crystal  space group  theory  bulk resistivity at room temperature [μΩ cm]
TiNiAl2  P4/mmm  PBEsol  14.2